DFT results

r²SCAN+rVV10 run on (101) surface of α-cristobalite SiO2 with 4.9 Q³ silanols per nm², reaction O-AlEt2* + OH → O-AlEt(CH2CH2)* + H2O (hydrogen abstraction by a radical; following O-H* + AlEt3 → O-AlEt2* + C2H6; the grafted Al is bonded to one O and one OH of the surface), cell area 1.63 nm² (remark: not checked against measurements; no saddle was found) finished: activation barrier from the start of the path = 0.00 eV, largest energy rise from any state to any later state along the reaction coordinate, including product desorption = 0.48 eV